First-principles data

With r2SCAN, we obtain for an O atom (bonded to 2 In and 1 Ga; 3.21 Å from the defect) at an O vacancy holding one H (charge +1; as H on metal; the missing O was bonded to 2 In and 2 Ga; nearest metals Ga at 1.9 Å, Ga at 2.2 Å, In at 2.4 Å, In at 2.4 Å and Zn at 3.5 Å) in amorphous multicomponent oxide with In, Ga and Zn cations in a mole ratio of 2:3:1 (remark: not checked against measurements; a learned potential made the glass; without the cell's charged background, about 0.2 eV higher per unit of positive charge; with the core hole its sign may differ) an initial-state ΔBE(O 1s) vs. the O mean in the defect-free film of 0.58 eV and an initial-state O 1s core-level binding energy shift relative to the same atom in the defect-free structure of 0.28 eV. With r2SCAN, we obtain for an O atom (bonded to 3 Ga; 2.87 Å from the defect) (the higher in shift of 2 such) at an O vacancy holding one H (charge +1; as H on metal; the missing O was bonded to 3 Ga and 1 Zn; nearest metals Ga at 1.7 Å, Ga at 2.1 Å, Ga at 2.3 Å, Zn at 2.8 Å and Ga at 3.5 Å) in amorphous Ga-Zn oxide (Ga:Zn = 5:1) (remark: not checked against measurements; a learned potential made the glass; without the cell's charged background, about 0.2 eV higher per unit of positive charge; with the core hole its sign may differ) an initial-state ΔBE(O 1s) vs. the O mean in the defect-free film of 0.56 eV and an initial-state O 1s core-level binding energy shift relative to the same atom in the defect-free structure of 0.44 eV. Calculations on an O atom (bonded to 2 Ga; 3.50 Å from the defect) at an O vacancy (charge 0; the missing O was bonded to 2 Ga and 1 Zn; nearest metals Ga at 1.2 Å, Ga at 1.5 Å, Zn at 2.7 Å, Ga at 3.5 Å and Zn at 3.6 Å) in amorphous gallium zinc oxide with an atomic Ga:Zn ratio of 2:1 with r2SCAN (remark: not checked against measurements; a learned potential made the glass; includes a lasting rearrangement of the glass; with the core hole its sign may differ) yield an initial-state ΔBE(O 1s) vs. the O mean in the defect-free film of -0.76 eV and an initial-state O 1s core-level binding energy shift relative to the same atom in the defect-free structure of 0.01 eV. With r2SCAN, we obtain for an O atom (bonded to 2 Ga and 1 Zn; 2.91 Å from the defect) at interstitial H (charge +1; as a hydroxyl; nearest metals Ga at 2.4 Å, Zn at 2.6 Å, In at 3.0 Å, Ga at 3.1 Å and Zn at 3.3 Å) in amorphous multicomponent oxide with In, Ga and Zn cations in a mole ratio of 1:3:2 (remark: not checked against measurements; a learned potential made the glass; without the cell's charged background, about 0.2 eV higher per unit of positive charge; with the core hole its sign may differ) an initial-state ΔBE(O 1s) vs. the O mean in the defect-free film of -0.36 eV and an initial-state O 1s core-level binding energy shift relative to the same atom in the defect-free structure of 0.15 eV. Calculations on an O atom (bonded to 4 In; 3.40 Å from the defect) at interstitial H (charge -1; as H on metal; nearest metals In at 1.8 Å, In at 2.8 Å, Zn at 2.9 Å, Ga at 3.2 Å and In at 3.2 Å) in amorphous In-Ga-Zn oxide (In:Ga:Zn = 10:1:1) with r2SCAN (remark: not checked against measurements; a learned potential made the glass; usually not the lowest form at this charge; includes a lasting rearrangement of the glass; without the cell's charged background, about 0.2 eV higher per unit of positive charge; with the core hole its sign may differ) yield an initial-state ΔBE(O 1s) vs. the O mean in the defect-free film of 0.35 eV and an initial-state O 1s core-level binding energy shift relative to the same atom in the defect-free structure of 0.57 eV. Calculations on an O atom (bonded to 3 In; 3.68 Å from the defect) at interstitial H (charge -1; as H on metal; nearest metals In at 1.9 Å, In at 1.9 Å, In at 2.3 Å, In at 3.0 Å and Zn at 3.6 Å) in amorphous indium zinc oxide with an atomic In:Zn ratio of 5:1 with r2SCAN (remark: not checked against measurements; a learned potential made the glass; usually not the lowest form at this charge; without the cell's charged background, about 0.2 eV higher per unit of positive charge; with the core hole its sign may differ) yield an initial-state ΔBE(O 1s) vs. the O mean in the defect-free film of -0.21 eV and an initial-state O 1s core-level binding energy shift relative to the same atom in the defect-free structure of 0.09 eV. Calculations on an O atom (bonded to 2 In, 1 Ga and 1 Zn; to 2 In and 1 Ga without the defect; 3.43 Å from the defect) at an O vacancy with one H 4.3 Å away (charge +1; as H on metal; the missing O was bonded to 3 Ga and 1 Zn; the metals nearest to the vacant site are Ga at 2.1 Å, Zn at 2.2 Å, Ga at 2.4 Å, Ga at 2.5 Å and Ga at 3.1 Å) in low-density a-InGaZnO₄ (ρ = 5.53 g/cm³) with r2SCAN (remark: not checked against measurements; a learned potential made the glass; the structure isn't a minimum in HSE06; without the cell's charged background, about 0.2 eV higher per unit of positive charge; with the core hole its sign may differ) yield an initial-state ΔBE(O 1s) vs. the O mean in the defect-free film of 0.06 eV and an initial-state O 1s core-level binding energy shift relative to the same atom in the defect-free structure of 0.37 eV. With r2SCAN, we obtain for an O atom (bonded to 1 Ga and 3 Zn; 3.26 Å from the defect) at interstitial H (charge +1; as a hydroxyl; nearest metals Zn at 2.4 Å, Ga at 2.5 Å, Zn at 2.6 Å, Ga at 2.6 Å and Zn at 2.8 Å) in amorphous gallium zinc oxide with an atomic Ga:Zn ratio of 1:5 (remark: not checked against measurements; a learned potential made the glass; without the cell's charged background, about 0.2 eV higher per unit of positive charge; with the core hole its sign may differ) an initial-state ΔBE(O 1s) vs. the O mean in the defect-free film of 0.17 eV and an initial-state O 1s core-level binding energy shift relative to the same atom in the defect-free structure of 0.10 eV.